Simulation summary

W2AlInS8 [C2/m, no. 12] (C2/m-ordered, unlike-pair fraction 0%) was studied in PBEsol, where its E_form equals -0.57 eV atom⁻¹. Within LDA, KLaAs [Imm2, no. 44] (remark: doubtful: it includes the strain energy of another functional's geometry) is found to have an E_form of -0.58 eV atom⁻¹.